Relaxed structures from a DFT study of Ir on Al's site in Al7BN8 (Cm)

They can include metastable forms and reference structures, such as a clean host or a free molecule. Learned potentials proposed many of the starting structures, and made any amorphous part.

A periodic cell (Al41B6IrN48, charge +4), relaxed in r2SCAN with forces of up to 0.64 eV/Å left:
96
Lattice="9.7657 0 0.0055 4.8829 -9.1373 0.0027 -0.0177 0 -10.5579" pbc="T T T"
Al 9.96 -6.096 -10.458
N 8.009 -3.085 -10.533
Al 9.891 -3.079 -10.533
Ir 7.298 -7.8 -9.665
N 5.399 -7.669 -9.663
N 10.5 -7.646 -9.672
Al 12.35 -7.615 -9.66
N 8.214 -6.101 -9.605
Al 2.537 -4.613 -9.627
N 5.512 -4.572 -9.648
N 10.437 -4.565 -9.585
Al 2.448 -1.611 -9.587
N 5.462 -1.573 -9.631
Al 7.36 -1.568 -9.636
N 10.355 -1.513 -9.625
Al 7.34 -4.383 -9.451
N 8.284 -6.803 -8.333
Al 10.08 -7.516 -7.905
Al 4.941 -4.573 -7.856
Al 9.774 -1.568 -7.855
Al 4.939 -7.647 -7.782
N 12.816 -7.506 -7.798
N 3.062 -4.709 -7.788
Al 9.856 -4.506 -7.82
N 7.881 -1.599 -7.795
Al 4.942 -1.499 -7.843
N 7.925 -4.231 -7.693
N 2.991 -1.422 -7.744
N 10.36 -9.078 -7.023
Al 12.229 -9.127 -6.971
N 5.565 -6.109 -7.023
N 10.647 -6.024 -6.992
B 12.246 -6.041 -6.959
Al 7.356 -5.831 -6.962
N 5.679 -3.024 -7.014
B 7.332 -2.963 -6.952
N 10.428 -3.018 -6.958
N 0.84 -0.066 -6.989
Al 2.489 -3.125 -6.941
B 2.287 -0.454 -6.773
N 12.744 -6.095 -5.396
N 7.848 -3.006 -5.37
N 2.941 -0.079 -5.446
Al 4.863 -6.097 -5.287
N 8.012 -6.103 -5.306
Al 9.894 -6.091 -5.262
Al 4.992 -3.047 -5.26
Al 9.744 -3.044 -5.251
Al 4.865 -0.01 -5.293
N 7.976 -0.004 -5.256
N 3.12 -3.075 -5.233
Al 0.064 -0.031 -5.223
Al 7.333 -7.615 -4.494
N 5.474 -7.608 -4.389
N 10.337 -7.643 -4.37
Al 12.224 -7.649 -4.382
Al 2.465 -4.559 -4.36
N 5.496 -4.604 -4.384
Al 7.367 -4.574 -4.421
N 5.462 -1.496 -4.368
Al 7.338 -1.485 -4.352
N 10.349 -4.556 -4.342
Al 2.469 -1.625 -4.324
N 10.369 -1.556 -4.335
Al 4.899 -7.669 -2.626
Al 9.825 -7.602 -2.598
N 7.871 -7.463 -2.602
N 7.879 -4.772 -2.553
Al 9.828 -4.605 -2.573
Al 4.913 -4.534 -2.627
Al 4.941 -1.552 -2.595
Al 9.809 -1.548 -2.58
N 12.766 -7.761 -2.531
N 3.009 -4.461 -2.517
N 3.025 -1.667 -2.504
N 7.895 -1.417 -2.514
B 7.195 -6.111 -2.244
N 5.737 -6.112 -1.823
Al 2.458 -0.006 -1.821
N 5.68 -0.01 -1.778
B 7.332 -0.025 -1.771
N 10.373 -6.109 -1.67
Al 12.243 -6.112 -1.71
B 2.432 -3.08 -1.717
N 5.527 -3.065 -1.727
Al 7.355 -3.075 -1.7
N 10.568 -3.069 -1.728
N 0.64 -0.012 -1.737
Al 5.029 -6.053 -0.064
N 2.989 -3.068 -0.118
Al 9.699 -0.12 -0.064
N 7.849 -0.042 -0.141
N 12.941 -6.102 0.004
Al 4.879 -3.059 -0.016
N 3.135 -0.105 -0.029
Al 5.185 -0.032 -0.009

A periodic cell (Al41B6IrN48, charge -4), relaxed in r2SCAN with forces of up to 0.34 eV/Å left:
96
Lattice="9.7657 0 0.0055 4.8829 -9.1373 0.0027 -0.0177 0 -10.5579" pbc="T T T"
Al 9.935 -9.105 -10.53
Al 9.688 -6.192 -10.472
Al 5.052 -6.088 -10.499
N 7.989 -3.055 -10.496
Al 9.86 -3.079 -10.519
Al 4.844 -3.019 -10.545
N 10.649 -7.651 -9.658
Al 12.529 -7.597 -9.651
Al 2.469 -4.605 -9.658
Al 2.512 -1.43 -9.666
N 5.069 -7.679 -9.634
N 10.368 -4.607 -9.636
N 5.458 -4.498 -9.628
Al 7.377 -1.553 -9.637
N 5.514 -1.55 -9.634
N 10.392 -1.527 -9.641
Al 7.372 -4.632 -9.545
Ir 7.66 -7.042 -9.38
Al 9.763 -7.601 -7.982
Al 4.949 -4.561 -7.855
Al 9.77 -4.582 -7.875
Al 4.941 -1.49 -7.873
Al 9.835 -1.53 -7.866
Al 5.001 -7.593 -7.84
N 3.03 -4.702 -7.805
N 7.926 -1.565 -7.799
N 3.038 -1.477 -7.828
N 12.823 -7.438 -7.703
N 7.89 -4.243 -7.696
N 7.935 -7.918 -7.493
Al 7.395 -6.098 -7.152
N 10.422 -9.122 -7.014
Al 12.248 -9.08 -6.977
N 5.531 -6.056 -6.972
N 10.577 -6.089 -7.026
B 12.208 -6.115 -7.012
Al 2.479 -3.072 -7.006
N 10.405 -3.057 -6.994
N 5.674 -3.004 -6.997
B 7.341 -2.994 -6.982
N 0.796 -0.031 -6.999
B 2.465 -0.039 -6.947
N 12.748 -6.073 -5.364
N 7.842 -2.988 -5.375
N 2.958 -0.119 -5.408
Al 9.736 -9.118 -5.309
Al 4.876 -6.08 -5.279
N 7.988 -6.072 -5.306
Al 9.86 -6.106 -5.293
N 3.094 -3.071 -5.261
Al 9.738 -3.052 -5.281
Al 4.967 -3.019 -5.266
Al 0.114 -0.011 -5.259
N 12.891 -9.135 -5.236
Al 7.403 -7.647 -4.471
N 5.505 -7.589 -4.38
N 10.429 -7.632 -4.409
Al 12.284 -7.628 -4.359
Al 2.451 -4.552 -4.364
N 5.461 -4.563 -4.367
Al 7.338 -4.579 -4.449
N 10.335 -4.556 -4.349
Al 2.477 -1.587 -4.339
N 10.361 -1.563 -4.35
N 5.463 -1.482 -4.349
Al 7.347 -1.471 -4.348
N 8.067 -7.918 -2.812
Al 9.85 -7.676 -2.626
Al 5.024 -7.605 -2.582
N 7.854 -4.568 -2.626
Al 9.79 -4.627 -2.551
Al 4.889 -4.506 -2.597
Al 4.91 -1.502 -2.563
Al 9.848 -1.524 -2.569
N 12.863 -7.721 -2.53
N 2.998 -4.469 -2.536
N 2.999 -1.764 -2.514
N 7.939 -1.399 -2.533
N 5.694 -5.999 -1.77
N 5.776 -0.023 -1.753
N 10.396 -6.151 -1.721
Al 12.237 -6.118 -1.694
B 7.196 -5.614 -1.673
B 2.446 -3.063 -1.719
N 10.551 -3.077 -1.728
N 5.525 -3.02 -1.714
Al 7.371 -2.987 -1.667
N 0.695 -0.006 -1.738
Al 2.551 -0.043 -1.704
B 7.367 -0.047 -1.699
N 7.895 -5.802 -0.482
N 7.913 -0.083 -0.194
N 2.967 -3.055 -0.128
N 12.931 -6.025 -0.021
N 3.242 -0.062 -0.045
Al 0.031 -0.045 -0.025

A periodic cell (Al104B15IrN120, charge -4), relaxed in r2SCAN with forces of up to 0.12 eV/Å left:
240
Lattice="9.7746 -9.1373 5.2844 -9.7746 -9.1373 -5.2844 4.8652 -9.1373 -10.5552" pbc="T T T"
Al -0.001 -13.715 -13.161
Al 0.071 -22.848 -13.145
N -1.843 -19.755 -13.082
Al -4.766 -16.723 -13.12
N -1.86 -17.046 -12.73
Al -2.391 -15.214 -12.414
N 0.811 -21.314 -12.299
N 0.641 -18.259 -12.305
N 0.822 -15.231 -12.318
B -2.451 -18.273 -12.18
N -4.254 -15.19 -12.243
N 2.965 -21.286 -10.705
N 2.981 -15.227 -10.686
N 3.131 -24.277 -10.586
N -1.934 -18.336 -10.571
Al -0.04 -18.264 -10.598
N 3.123 -18.259 -10.561
Al -4.889 -15.213 -10.551
N -1.774 -15.195 -10.573
Al 0.09 -15.23 -10.587
Al -0.015 -12.175 -10.572
N 3.143 -12.2 -10.552
N -1.911 -12.129 -10.626
Al 0.113 -21.315 -10.545
Al 4.865 -21.294 -10.549
Al 2.505 -22.848 -9.652
N 0.597 -19.762 -9.655
Al 2.475 -19.75 -9.679
N 0.596 -16.769 -9.663
Al 2.475 -16.774 -9.675
Al -2.391 -16.702 -9.688
Al -2.394 -13.722 -9.673
N 0.608 -13.685 -9.66
Al 2.485 -13.679 -9.668
N 0.635 -10.69 -9.651
Al 2.509 -10.701 -9.671
N 4.996 -25.948 -9.63
N 5.45 -22.756 -9.618
N 5.487 -19.789 -9.634
N -4.279 -16.724 -9.636
N 5.501 -16.718 -9.641
N -4.275 -13.71 -9.633
N 5.498 -13.739 -9.636
N 5.502 -10.649 -9.638
Al 0.064 -19.814 -7.877
Al 4.95 -19.767 -7.855
Al 9.834 -19.81 -7.86
Al 4.958 -16.752 -7.864
Al 0.064 -16.737 -7.887
Al -4.808 -13.688 -7.862
Al 0.07 -13.715 -7.885
Al 4.96 -13.697 -7.861
Al 4.975 -10.669 -7.86
Al 0.101 -10.642 -7.88
N 3.034 -22.949 -7.801
Al 4.955 -22.831 -7.841
N 7.929 -19.839 -7.788
N 3.028 -19.674 -7.845
N 3.04 -16.866 -7.843
N -1.851 -16.618 -7.814
N 7.935 -16.608 -7.797
N -1.844 -13.83 -7.811
N 7.928 -13.85 -7.794
N 3.042 -13.58 -7.822
N -6.749 -10.907 -7.803
N 3.052 -10.782 -7.816
Al -4.834 -10.653 -7.843
N -1.803 -10.541 -7.807
N 7.896 -22.511 -7.68
N 3.03 -7.447 -7.716
N 0.657 -21.316 -7.001
Al 2.502 -21.315 -6.993
N 5.679 -21.271 -6.99
B 7.349 -21.28 -6.966
N 10.428 -21.325 -7.002
N 0.803 -18.275 -7.047
B 2.459 -18.306 -7.033
N 5.548 -18.254 -6.994
N 10.601 -18.273 -7.039
Al 7.395 -18.239 -6.961
N -4.057 -15.229 -7.021
B -2.424 -15.225 -7.015
N 0.663 -15.226 -7.019
Al 2.506 -15.233 -7.01
N 5.718 -15.223 -7.016
B 7.37 -15.221 -7.002
N 10.444 -15.224 -7.012
B -7.296 -12.189 -7.018
N -4.219 -12.181 -6.999
Al -2.381 -12.174 -7.003
N 0.833 -12.182 -7.037
B 2.464 -12.167 -7.021
N 5.541 -12.196 -6.986
Al 7.388 -12.204 -6.98
N -3.965 -9.172 -7.019
B -2.387 -9.162 -6.995
N 5.675 -9.165 -6.975
N 0.697 -9.14 -7.009
Al 2.535 -9.12 -6.982
N 2.976 -18.31 -5.524
N 12.734 -18.338 -5.472
N -1.898 -15.225 -5.415
N 7.921 -15.221 -5.401
N -6.791 -12.206 -5.402
N 2.985 -12.178 -5.431
N -1.817 -9.159 -5.417
N 2.983 -6.08 -5.367
N 3.132 -21.313 -5.263
Al 0.135 -18.273 -5.277
Al 4.879 -18.253 -5.272
Al 9.972 -18.254 -5.254
Al 0.001 -15.229 -5.299
N 3.143 -15.241 -5.282
Al 5.03 -15.238 -5.255
Al 9.84 -15.235 -5.27
Al -4.899 -12.164 -5.284
N -1.736 -12.175 -5.279
Al 0.132 -12.167 -5.286
Al 4.885 -12.199 -5.271
N -6.557 -9.201 -5.313
Al -4.741 -9.137 -5.27
Al 0.049 -9.139 -5.295
Al 0.151 -6.083 -5.268
Al 5.01 -21.296 -5.245
N 8.076 -18.26 -5.249
N 8.008 -12.205 -5.24
N 3.135 -9.142 -5.236
Al 5.012 -9.147 -5.236
N 0.625 -19.816 -4.376
Al 2.513 -19.815 -4.36
Al -2.363 -16.782 -4.371
Al 2.524 -16.797 -4.444
N 5.59 -16.767 -4.405
Al 7.442 -16.768 -4.37
N 0.633 -16.721 -4.391
N 10.507 -16.72 -4.367
Al 12.538 -16.706 -4.371
N -4.269 -13.679 -4.374
Al -2.394 -13.659 -4.397
N 0.6 -13.718 -4.393
Al 2.477 -13.731 -4.433
Al 7.387 -13.697 -4.351
N 10.391 -13.711 -4.351
N -4.23 -10.704 -4.364
Al -2.372 -10.678 -4.385
Al -7.244 -10.566 -4.366
N 0.641 -10.64 -4.36
Al 2.515 -10.636 -4.358
N -4.109 -7.661 -4.392
Al -2.311 -7.603 -4.384
N 0.636 -7.635 -4.359
Al 2.516 -7.637 -4.36
N 0.631 -4.536 -4.36
Al 2.511 -4.529 -4.359
N 5.492 -19.746 -4.343
Al 7.387 -19.729 -4.344
N 5.497 -13.694 -4.339
N 5.48 -10.708 -4.333
Al 7.366 -10.731 -4.325
Ir -7.02 -7.032 -4.084
N 3.23 -17.125 -2.834
Al -4.92 -7.598 -2.691
N -1.791 -16.846 -2.55
Al 5.002 -16.827 -2.621
Al 9.917 -16.755 -2.606
Al 0.145 -16.738 -2.587
N 2.994 -13.693 -2.623
Al 9.848 -13.698 -2.575
Al 0.032 -13.631 -2.616
N -1.859 -13.543 -2.561
Al 4.964 -10.667 -2.556
Al -4.81 -10.638 -2.6
Al 0.076 -10.644 -2.587
Al 0.094 -7.594 -2.58
Al 4.973 -7.627 -2.578
Al 0.079 -4.579 -2.587
N 7.991 -16.87 -2.531
Al 4.936 -13.765 -2.545
N 7.925 -13.597 -2.507
N -1.829 -10.761 -2.541
N 7.92 -10.809 -2.497
N 3.049 -10.506 -2.504
N 3.055 -7.74 -2.513
N -1.797 -7.482 -2.526
N -1.83 -4.699 -2.541
N 3.057 -4.485 -2.525
N 0.806 -15.129 -1.778
B -2.438 -6.093 -1.75
N 0.689 -18.273 -1.736
Al 2.551 -18.338 -1.697
N 5.526 -15.292 -1.71
Al 7.37 -15.262 -1.691
Al -2.352 -15.21 -1.727
N 10.608 -15.218 -1.73
B 12.24 -15.246 -1.711
B 2.303 -14.737 -1.672
B -2.432 -12.162 -1.735
N 5.699 -12.208 -1.72
B 7.34 -12.208 -1.698
N 0.652 -12.149 -1.718
Al 2.494 -12.118 -1.663
Al -2.4 -9.111 -1.735
N 0.843 -9.123 -1.738
B 2.477 -9.126 -1.715
N 5.556 -9.142 -1.713
Al 7.396 -9.136 -1.713
N 0.681 -6.085 -1.717
Al 2.519 -6.096 -1.698
Al -2.375 -3.059 -1.724
N 0.822 -3.055 -1.746
N 2.992 -14.938 -0.48
N 7.88 -12.197 -0.118
N 2.998 -9.127 -0.114
N 8.064 -15.227 0.017
Al 4.985 -12.215 0.04
Al 9.778 -12.184 0.002
Al 0.133 -9.121 0.014
Al 4.896 -9.146 0.006
N 8.031 -9.142 0.014
Al 0.008 -6.088 -0.006
N 3.154 -6.096 0.028
Al 5.029 -6.091 0.021
Al 0.163 -3.05 0.015
Al 0.015 -0.031 -0.028
Al 4.781 -15.313 0.075
Al 0.2 -15.217 0.063
N 3.117 -12.17 0.065
Al 7.364 -13.762 0.907
N 5.507 -13.744 0.915
Al 2.504 -10.683 0.942
N 5.512 -10.646 0.912
Al 7.388 -10.642 0.9
Al 2.515 -7.581 0.918
N 5.524 -7.642 0.914
Al 2.517 -4.594 0.914
Al 2.499 -13.76 1.028
N 7.947 -10.553 2.73
Al 9.87 -10.644 2.692
Al 4.988 -7.6 2.695
B 7.361 -9.176 3.567

A periodic cell (Al41B6IrN48, charge -3, atomic moments summing to 0.8 μB), relaxed in r2SCAN with forces of up to 0.17 eV/Å left:
96
Lattice="9.7657 0 0.0055 4.8829 -9.1373 0.0027 -0.0177 0 -10.5579" pbc="T T T"
Al 5.062 -6.094 -10.532
Al 9.694 -6.115 -10.534
N 12.912 -6.08 -10.545
N 8.007 -3.062 -10.503
Al 9.874 -3.065 -10.515
Al 4.872 -3.04 -10.541
Al 0.034 0 -10.549
Al 5.008 -0.005 -10.531
N 5.359 -7.638 -9.629
N 10.465 -7.624 -9.641
Al 12.337 -7.588 -9.635
Al 7.391 -4.673 -9.585
Al 2.491 -4.613 -9.648
N 10.382 -4.602 -9.628
N 5.475 -4.524 -9.633
N 5.52 -1.554 -9.626
Al 7.392 -1.565 -9.635
Al 2.509 -1.453 -9.639
N 10.388 -1.512 -9.628
Ir 7.648 -7.173 -9.375
Al 5.011 -7.604 -7.852
Al 9.777 -7.635 -7.869
Al 4.968 -4.583 -7.857
Al 9.785 -4.577 -7.864
Al 4.953 -1.515 -7.857
N 12.819 -7.479 -7.759
N 3.038 -4.721 -7.794
N 7.936 -1.591 -7.796
N 3.05 -1.482 -7.793
Al 9.845 -1.54 -7.85
N 7.903 -4.274 -7.712
N 7.958 -7.938 -7.424
Al 7.4 -6.108 -7.147
Al 12.271 -9.116 -6.971
N 5.535 -6.079 -6.972
N 10.588 -6.1 -7.015
B 12.219 -6.11 -7.01
Al 2.496 -3.085 -6.987
N 10.423 -3.065 -6.985
N 5.69 -3.026 -6.998
B 7.355 -3.012 -6.988
N 0.81 -0.036 -6.978
N 5.559 -0.013 -6.986
B 2.465 -0.044 -6.893
N 12.751 -6.102 -5.372
N 7.862 -2.999 -5.382
Al 4.885 -6.095 -5.279
N 8.002 -6.069 -5.307
Al 9.867 -6.1 -5.278
Al 9.754 -3.059 -5.274
Al 4.996 -3.038 -5.258
N 2.972 -0.091 -5.302
Al 4.866 -0.01 -5.282
N 3.121 -3.071 -5.248
Al 0.119 -0.017 -5.244
N 8.01 0 -5.23
N 5.501 -7.599 -4.369
Al 7.39 -7.587 -4.422
N 10.379 -7.643 -4.367
Al 12.256 -7.644 -4.353
Al 2.492 -4.561 -4.362
N 5.484 -4.584 -4.369
Al 7.366 -4.579 -4.443
N 10.384 -4.559 -4.36
Al 2.479 -1.603 -4.32
N 10.363 -1.571 -4.334
N 5.493 -1.501 -4.339
Al 7.372 -1.488 -4.338
Al 4.973 -7.625 -2.585
Al 9.835 -7.608 -2.583
N 7.932 -7.504 -2.601
Al 4.952 -4.552 -2.587
N 7.917 -4.63 -2.649
Al 9.826 -4.596 -2.579
Al 4.948 -1.534 -2.557
Al 9.841 -1.522 -2.553
N 12.823 -7.745 -2.522
N 3.043 -4.455 -2.527
N 3.032 -1.683 -2.512
N 7.929 -1.406 -2.502
N 5.692 -6.08 -1.784
B 7.349 -6.017 -1.82
Al 7.406 -9.105 -1.684
N 10.444 -6.106 -1.72
Al 12.277 -6.101 -1.693
Al 7.396 -3.075 -1.677
N 10.584 -3.059 -1.722
B 2.463 -3.043 -1.696
N 5.549 -3.049 -1.708
N 0.676 -0.002 -1.728
N 5.731 -0.003 -1.744
B 7.358 -0.017 -1.705
N 7.912 -5.846 -0.468
N 2.988 -3.064 -0.121
N 7.902 -0.021 -0.136
N 3.214 -0.093 -0.044

A periodic cell (Al41B6IrN48, charge +4), relaxed in HSE06 with forces of up to 0.14 eV/Å left:
96
Lattice="9.7657 0 0.0055 4.8829 -9.1373 0.0027 -0.0177 0 -10.5579" pbc="T T T"
N 7.81 -9.101 -10.492
Al 9.883 -6.074 -10.523
Al 9.895 -3.054 -10.527
N 8.018 -3.047 -10.546
Al 9.649 -0.045 -10.51
N 7.966 -6.052 -10.369
N 12.694 -9.133 -10.264
N 5.562 -7.591 -9.605
Ir 7.487 -7.615 -9.579
N 10.469 -7.569 -9.646
Al 2.531 -4.59 -9.639
N 10.414 -4.575 -9.614
N 5.49 -4.516 -9.647
Al 2.434 -1.568 -9.562
N 5.503 -1.531 -9.639
N 10.346 -1.498 -9.596
Al 12.366 -7.478 -9.495
Al 7.344 -4.434 -9.548
Al 7.423 -1.643 -9.489
Al 10.022 -7.573 -7.861
N 8.099 -7.389 -7.912
Al 4.951 -4.57 -7.855
Al 4.958 -1.502 -7.855
N 3.057 -4.713 -7.793
Al 9.857 -4.548 -7.84
N 7.932 -4.346 -7.764
Al 9.802 -1.587 -7.818
Al 4.984 -7.62 -7.748
N 12.85 -7.445 -7.694
N 7.913 -1.692 -7.696
N 2.999 -1.42 -7.728
N 10.418 -9.122 -7.011
N 5.56 -6.08 -6.984
N 10.636 -6.056 -6.995
N 10.435 -3.058 -6.957
N 5.694 -3.036 -7.014
B 7.344 -3.017 -6.954
N 0.846 -0.072 -6.973
Al 7.38 -0.009 -6.98
B 12.262 -6.057 -6.946
Al 7.365 -5.91 -6.946
Al 2.494 -3.134 -6.934
B 2.309 -0.434 -6.77
N 12.739 -6.064 -5.384
N 7.851 -3.056 -5.388
N 2.942 -0.082 -5.434
Al 4.862 -6.079 -5.269
N 8.008 -6.096 -5.267
Al 9.884 -6.078 -5.266
Al 4.986 -3.054 -5.268
Al 9.75 -3.057 -5.251
Al 4.865 -0.022 -5.305
N 7.983 -0.006 -5.258
N 3.115 -3.065 -5.221
Al 0.071 -0.027 -5.218
Al 7.334 -7.613 -4.478
Al 12.209 -7.623 -4.454
N 5.474 -7.605 -4.38
N 10.326 -7.644 -4.39
N 5.484 -4.591 -4.362
Al 7.353 -4.587 -4.404
N 5.459 -1.506 -4.372
Al 7.331 -1.517 -4.431
N 10.353 -4.553 -4.335
Al 2.464 -4.542 -4.339
Al 2.465 -1.613 -4.314
N 10.361 -1.555 -4.325
N 12.761 -7.78 -2.595
Al 4.909 -7.652 -2.621
Al 9.802 -7.565 -2.621
N 7.856 -7.447 -2.582
Al 9.83 -4.588 -2.573
Al 4.909 -4.512 -2.609
Al 4.916 -1.543 -2.602
Al 9.816 -1.512 -2.566
N 7.884 -1.357 -2.573
N 7.874 -4.746 -2.541
N 3.006 -4.429 -2.49
N 3.007 -1.62 -2.479
B 12.131 -9.136 -2.231
B 7.201 -6.083 -2.19
N 10.641 -9.121 -1.878
Al 7.301 -9.107 -1.774
N 5.719 -6.091 -1.827
N 5.47 -9.119 -1.665
N 10.409 -6.102 -1.708
Al 12.252 -6.106 -1.705
B 2.424 -3.051 -1.698
N 5.52 -3.03 -1.721
Al 7.343 -3.038 -1.698
N 10.562 -3.043 -1.724
N 2.973 -3.017 -0.109
Al 10.738 -9.127 -0.025
N 12.974 -6.09 0.006
Al 5.068 -6.02 -0.045
Al 4.875 -3.002 -0.005

A periodic cell (Al41B6IrN48, charge +3, net moment 1 μB), relaxed in HSE06 with forces of up to 0.28 eV/Å left:
96
Lattice="9.7657 0 0.0055 4.8829 -9.1373 0.0027 -0.0177 0 -10.5579" pbc="T T T"
N 12.941 -6.105 -10.549
Al 9.854 -6.048 -10.535
N 8.006 -3.042 -10.548
Al 9.885 -3.049 -10.538
N 7.95 -6.009 -10.415
N 10.375 -7.595 -9.655
Al 12.287 -7.588 -9.659
N 5.597 -7.621 -9.645
Ir 7.555 -7.601 -9.57
Al 2.523 -4.61 -9.641
N 10.41 -4.569 -9.614
N 5.475 -4.532 -9.642
Al 7.331 -4.422 -9.553
Al 2.441 -1.549 -9.609
N 5.46 -1.547 -9.634
Al 7.36 -1.549 -9.648
N 10.352 -1.488 -9.627
N 8.104 -7.389 -7.865
Al 4.94 -4.579 -7.857
Al 9.783 -1.576 -7.859
Al 4.974 -7.634 -7.814
Al 10.021 -7.565 -7.842
N 12.831 -7.525 -7.824
N 3.045 -4.72 -7.79
Al 9.838 -4.542 -7.848
N 7.914 -4.336 -7.763
N 7.888 -1.646 -7.802
Al 4.953 -1.511 -7.845
N 2.994 -1.418 -7.747
N 10.41 -9.125 -7.003
N 5.541 -6.1 -7.006
N 10.639 -6.046 -6.997
B 12.237 -6.039 -6.965
Al 7.349 -5.913 -6.951
Al 2.48 -3.122 -6.951
N 5.689 -3.04 -7.019
B 7.327 -3.005 -6.99
N 10.418 -3.045 -6.979
N 0.841 -0.074 -6.989
Al 7.376 -0.012 -6.985
B 2.304 -0.424 -6.784
N 12.734 -6.095 -5.406
N 7.844 -3.025 -5.405
N 2.941 -0.085 -5.435
Al 4.858 -6.095 -5.286
N 8.011 -6.093 -5.274
Al 9.891 -6.087 -5.259
Al 4.995 -3.05 -5.266
Al 9.742 -3.049 -5.267
Al 4.868 -0.024 -5.293
N 7.988 -0.007 -5.26
N 3.118 -3.069 -5.241
Al 0.077 -0.027 -5.229
Al 7.34 -7.61 -4.468
N 10.337 -7.651 -4.377
Al 12.226 -7.653 -4.387
N 5.477 -7.605 -4.388
Al 2.473 -4.553 -4.359
N 5.484 -4.599 -4.379
Al 7.358 -4.577 -4.419
N 10.359 -4.549 -4.353
N 5.469 -1.505 -4.365
Al 7.349 -1.491 -4.364
Al 2.468 -1.621 -4.318
N 10.362 -1.56 -4.337
Al 4.91 -7.65 -2.622
Al 9.835 -7.59 -2.601
N 7.878 -7.449 -2.586
N 7.884 -4.747 -2.561
Al 9.837 -4.59 -2.586
Al 4.92 -4.525 -2.617
Al 4.951 -1.538 -2.591
Al 9.811 -1.526 -2.571
N 12.775 -7.756 -2.536
N 3.016 -4.434 -2.512
N 3.028 -1.647 -2.494
N 7.898 -1.394 -2.517
B 7.217 -6.09 -2.172
Al 7.341 -9.124 -1.778
N 10.576 -9.132 -1.763
N 5.728 -6.095 -1.829
B 7.335 -0.002 -1.764
N 5.524 -9.129 -1.724
N 10.417 -6.094 -1.711
Al 12.266 -6.099 -1.711
B 2.435 -3.057 -1.714
Al 7.36 -3.055 -1.708
N 10.575 -3.053 -1.732
N 5.53 -3.05 -1.723
N 12.745 -9.135 -0.128
N 2.975 -3.038 -0.119
Al 5.071 -6.049 -0.04
Al 4.87 -3.039 -0.014
N 3.132 -0.018 -0.001
Al 5.114 -0.015 -0.008
Al 9.753 -0.032 -0.022

A periodic cell (Al41B6IrN48, charge +2), relaxed in HSE06 with forces of up to 0.18 eV/Å left:
96
Lattice="9.7657 0 0.0055 4.8829 -9.1373 0.0027 -0.0177 0 -10.5579" pbc="T T T"
Al 5.018 -6.063 -10.552
N 12.907 -6.098 -10.526
N 8.01 -3.02 -10.537
Al 9.884 -3.037 -10.532
N 3.141 -0.072 -10.534
N 10.311 -7.574 -9.672
Ir 7.614 -7.545 -9.674
N 5.593 -7.618 -9.641
Al 12.255 -7.58 -9.649
Al 2.497 -4.606 -9.632
N 10.376 -4.579 -9.621
N 5.484 -4.535 -9.628
Al 7.346 -4.45 -9.611
Al 2.433 -1.541 -9.595
N 5.472 -1.548 -9.618
Al 7.365 -1.541 -9.632
N 10.345 -1.488 -9.609
N 8.061 -7.393 -7.901
Al 5.002 -7.623 -7.829
Al 9.956 -7.553 -7.846
N 12.828 -7.506 -7.814
N 3.043 -4.714 -7.788
Al 4.946 -4.575 -7.847
Al 9.829 -4.548 -7.845
N 7.907 -4.356 -7.785
N 7.888 -1.64 -7.785
Al 9.785 -1.569 -7.842
Al 4.95 -1.506 -7.834
N 2.995 -1.417 -7.729
N 10.404 -9.109 -7.003
Al 12.256 -9.133 -6.973
N 5.533 -6.092 -6.985
N 10.639 -6.054 -6.997
B 12.242 -6.061 -6.971
N 10.417 -3.051 -6.975
N 5.691 -3.036 -7.006
B 7.326 -3.012 -6.991
N 0.838 -0.069 -6.972
Al 7.348 -5.939 -6.949
Al 2.483 -3.118 -6.941
B 2.312 -0.395 -6.778
N 12.743 -6.098 -5.393
N 7.848 -3.038 -5.397
N 2.946 -0.071 -5.415
Al 4.87 -6.096 -5.264
N 8.021 -6.097 -5.261
Al 9.902 -6.088 -5.251
Al 9.745 -3.049 -5.261
Al 4.871 -0.015 -5.285
N 7.998 -0.003 -5.252
N 3.129 -3.067 -5.232
Al 5.008 -3.054 -5.248
Al 0.092 -0.014 -5.213
N 10.353 -7.651 -4.367
Al 12.243 -7.651 -4.364
N 5.492 -7.599 -4.357
Al 7.361 -7.59 -4.388
N 5.494 -4.6 -4.354
Al 7.372 -4.595 -4.369
N 10.375 -4.543 -4.352
N 5.481 -1.5 -4.359
Al 7.362 -1.492 -4.359
Al 2.49 -4.553 -4.346
Al 2.479 -1.613 -4.31
N 10.369 -1.559 -4.329
Al 4.951 -7.624 -2.582
Al 9.84 -7.599 -2.587
Al 9.845 -4.572 -2.584
Al 4.952 -4.541 -2.581
Al 4.964 -1.536 -2.581
Al 9.825 -1.515 -2.558
N 12.802 -7.751 -2.518
N 7.913 -7.481 -2.524
N 7.916 -4.693 -2.529
N 3.038 -4.429 -2.499
N 3.043 -1.657 -2.485
N 7.914 -1.378 -2.512
N 10.602 -9.133 -1.753
N 5.712 -6.083 -1.752
B 7.313 -6.048 -1.811
N 5.539 -9.133 -1.706
B 12.233 -9.131 -1.746
N 10.449 -6.087 -1.741
Al 12.286 -6.094 -1.705
B 2.45 -3.056 -1.703
N 5.544 -3.04 -1.705
Al 7.379 -3.032 -1.702
N 10.594 -3.045 -1.721
Al 2.479 -0.003 -1.748
N 7.904 -5.968 -0.224
N 12.748 -9.123 -0.107
N 2.976 -3.044 -0.099
Al 9.832 -6.03 -0.039
Al 4.875 -3.041 0.003
Al 0.006 -0.004 -0.001
Al 5.094 -0.027 -0.008
